RPBE//rev-vdW-DF2 gives the reaction Cu(dmap)2(g) + 2 Al(C2H5)3(g) → Cu(s) + 2 Al(C2H5)2(dmap)(g) + 2 C2H4(g) + H2(g) (dmap: 1-dimethylamino-2-propoxide) (remark: this method missed its lab check, putting depositions too far uphill) a ΔE_elec of reaction of -2.61 eV, a Gibbs free energy change at 200 °C for gaseous reactants and products each at 1 bar of -3.79 eV, a Gibbs free energy change at 300 °C for gaseous reactants and products each at 1 bar of -3.99 eV and a Gibbs free energy change at 400 °C for gaseous reactants and products each at 1 bar of -4.19 eV.
HISS gives Y on Zr's site next to a vacancy of O in HfZrO4 [Pc] (on the O site with 1 Hf + 2 Zr neighbours at a mean 2.11 Å, net spin 1 μB at charge 0 and 0 μB at charge -1, in a metastable form at charge -1) (remark: the pair isn't bound at some charges; such values missed their lab check) an Eem for electron capture at q = 0 (vertical, if radiative) of 0.45 eV and an E_opt (vertical), electron photoionization to the conduction band from charge -1 of 2.37 eV.